tetragonal BaAuZnGa₂ (I-4m2) by r²SCAN => density of states at the Fermi level 0.56 per eV per atom
tetragonal Ni₂Sc₃B₂N₃ (I4/mmm) by r²SCAN => density of states at the Fermi level 0.31 per eV per atom
monoclinic LaAu₂Al₃ (C2/m) by r²SCAN => density of states at the Fermi level 0.32 per eV per atom
orthorhombic BaPdSi₂ (Pmmn) by r²SCAN => density of states at the Fermi level 0.34 per eV per atom
orthorhombic CsCoPuSe₃ (Cmcm) by r2SCAN+rVV10 => density of states at the Fermi level 0.13 per eV per atom
orthorhombic CoRuRh₂ (Pmmm) by r²SCAN => density of states at the Fermi level 1.01 per eV per atom
tetragonal Y₃Ru₂Cu (P4/mmm) by r²SCAN => density of states at the Fermi level 0.53 per eV per atom
tetragonal Y₅MgAl₄ (P4/mmm) by r²SCAN => density of states at the Fermi level 0.44 per eV per atom
TiCoNiIn (F-43m) by r²SCAN => density of states at the Fermi level 0.26 per eV per atom
Sc2ZrRu5Si2 (P4/mbm) by r²SCAN => density of states at the Fermi level 0.65 per eV per atom
orthorhombic Y₄ZnInO (Cmcm) by r²SCAN => density of states at the Fermi level 0.45 per eV per atom
cubic SrRh₄As₁₂ (Im-3) by r²SCAN => density of states at the Fermi level 0.54 per eV per atom
orthorhombic Pt₄Au (Immm) by r²SCAN => density of states at the Fermi level 1.48 per eV per atom
tetragonal W₄Ir₅Ga (P4/mmm) by r²SCAN => density of states at the Fermi level 0.35 per eV per atom
NbCu3 (Pmmn) by r²SCAN => density of states at the Fermi level 0.29 per eV per atom
orthorhombic ScHf₂Ni₄Si₄ (Immm) by r²SCAN => density of states at the Fermi level 0.57 per eV per atom
trigonal La₃Cu₂Au (P-3m1) by r²SCAN => density of states at the Fermi level 0.73 per eV per atom
monoclinic CoGa (P2₁) by r²SCAN => density of states at the Fermi level 0.55 per eV per atom
ScHfRhPt (F-43m) by r²SCAN => density of states at the Fermi level 0.67 per eV per atom
monoclinic La₄Co₂Cd₃ (P2/m) by r²SCAN => density of states at the Fermi level 0.74 per eV per atom
tetragonal EuAu₂AlSi (P4/nmm) by r²SCAN => density of states at the Fermi level 0.50 per eV per atom
tetragonal Ta₃Mo₂ (I4/mmm) by r²SCAN => density of states at the Fermi level 0.87 per eV per atom
monoclinic Zr₄PTe₄ (C2/m) by r2SCAN+rVV10 => density of states at the Fermi level 0.30 per eV per atom
ZrAl2Ge (I4/mmm) by r²SCAN => density of states at the Fermi level 0.40 per eV per atom